Simulation summary

Crystal, Symmetry, System, Theory, Remark, Result
AlBrCl* → AlCl* + Br* step on Al-terminated D0₂₃-ZrAl₃(110), -, -, harmonic transition-state theory on rev-vdW-DF2, this method missed its lab check on barriers, "log10(k_1/s⁻¹), forward step, T = 200 °C 10.4; log10(k_1/s⁻¹), forward step, T = 300 °C 10.8; log10(k_1/s⁻¹), forward step, T = 400 °C 11.1; log10 of the backward rate constant in site⁻¹ s⁻¹ at 300 °C and unit coverages 11.2"
bulk BAs (F-43m) in which Zn substitutes for 6.25% of the B (N_Zn = 2.3×10²¹ cm⁻³), -, "periodic array of neutral dopants, at the undoped r2SCAN lattice, no spin-orbit coupling", r2SCAN meta-GGA, "the same calculation in HSE06 missed its lab check; the mass is rough, as the band is strongly mixed", optical effective mass of holes m*_opt 0.394 m_e; ħω_p 2.82 eV
Ag_Mo defect 3.0 Å below the Mo(100) surface, -, -, rev-vdW-DF2, this method missed its lab check on pure metals, E_f(Ag_Mo) with respect to solid Ag and Mo 1.89 eV; energy of the impurity at this site relative to the same kind of site 4.6 Å deep (negative means more stable here) -0.11 eV
amorphous HfO₂ bearing 6.7 fluorine atoms per square nanometer, -, "surface O atom (bonded to O and 3 Hf; 3.6 Å below the adsorbate-free surface's top heavy atom; one of 2 alike) beside reacted XeF2 (split into Xe (with no bond to the surface) and 2 × F (on Hf)), coverage 0.84 per nm²", r2SCAN on r2SCAN+rVV10 geometries, "one small patch, and a learned potential made the glass; the surface is metastable, as it has a lower form; other products may be lower", net Bader charge of the oxygen atom in the ground state -0.66 e; spread of initial-state O 1s binding-energy shifts over like sites (maximum minus minimum) 0.27 eV
MgO, Fm-3m, "v_O–N_O complex, charge 0, spin 1/2, about C2v symmetry, nucleus: Mg with 1 N at 2.04 Å and 4 O at 2.04 to 2.13 Å, 3.14 Å from the atom with the most spin, mean of 2 alike", HSE06 hybrid DFT, the isotropic part lacks core polarization, ²⁵Mg principal hyperfine coupling constant of smallest magnitude -1.11 MHz; ²⁵Mg HFC principal component A_ii (middle in magnitude) -1.14 MHz; magnesium-25 hyperfine interaction along the principal axis of strongest coupling -4.32 MHz
polar Pca2₁ phase of HfO₂ with 6.25 cat.% Y and compensating vacancies on 1.56% of O sites, -, "(001) film at -1% biaxial strain, one quasi-random Hf30Y2O63 cell, uniform polarization reversal through the tetragonal structure", r2SCAN+rVV10, -, transition-state volume per cation 32.99 Å^3; calculated E_g (at the transition state) 4.25 eV
ordered In₀.₂₅Al₀.₇₅P, P-43m, "C_Al, an ordered alloy", HSE06 hybrid DFT, a charge may not be stable; the host's gap may be too narrow; this method missed its lab check, transition level ε(0/+1) measured from the VBM 1.60 eV; transition level ε(0/+1) measured down from the CBM 0.80 eV; transition level ε(-1/0) measured from the VBM 1.77 eV; transition level ε(-1/0) measured down from the CBM 0.63 eV
HfSiO₄, I4₁/amd, "Sn_Hf, charge +1, spin 1/2, about C1 symmetry, nucleus: O with 1 Si at 1.66 Å and 2 Hf at 2.20 to 2.27 Å, 2.35 Å from the atom with the most spin", r2SCAN on HSE06 geometries, in a test radical the isotropic part was over 25% off the all-electron value, ¹⁷O A_iso -56.4 MHz; ¹⁷O dipolar hyperfine coupling T (A∥ = a_iso + 2T) -50.9 MHz
wurtzite AlN, P6₃mc, "v_N–Si_Al complex, net spin 0 μB at charge 0 and 1 μB at charge -1", r2SCAN meta-GGA, such energies were too low in their lab check, "E_abs for electron photoemission to the conduction band from q = -1 (vertical) 1.60 eV; vertical PL energy, valence band hole captured by the defect at q = -1 3.30 eV; vertical absorption energy for exciting a valence band electron to the defect at charge 0 4.88 eV"
AlTi, P4/mmm, "L10 structure, in shear on (001) along [100], other stresses relaxed", DFT (PBEsol), the same calculation in r2SCAN missed its lab check; in r2SCAN an instability sets in before the peak, ideal shear strength (first maximum of the true stress) 16.4 GPa
the gas-phase ligand exchange MoBr4 + SiH2I2 → MoBr3I + SiH2BrI, -, -, transition-state theory with Eckart tunneling on PW6B95-D3(BJ)//ωB97X-D3(BJ), not checked against measurements, log10(k_∞/cm³ molecule⁻¹ s⁻¹) at 100 °C -23.2; log10(k_∞/cm³ molecule⁻¹ s⁻¹) at 200 °C -21.5; log10(k_∞/cm³ molecule⁻¹ s⁻¹) at 300 °C -20.3; log10(k_∞/cm³ molecule⁻¹ s⁻¹) at 400 °C -19.5
surface step Co(CO)₄(ads) → Co(CO)₃(ads) + CO(ads) on Al/Co-terminated CoAl(110) with a preadsorbed CH₃CH(CH₂)CH₃ coverage of 2.2 nm⁻², -, 0.91 nm² cell, harmonic transition-state theory on rev-vdW-DF2, "this method missed its lab check on clean surfaces' barriers; it may split as it lands; may be too fast, as any rise to the separated fragments isn't counted", "log10(k_1/s⁻¹), forward step, T = 200 °C 12.3; log10(k_1/s⁻¹), forward step, T = 300 °C 12.4; log10(k_1/s⁻¹), forward step, T = 400 °C 12.4"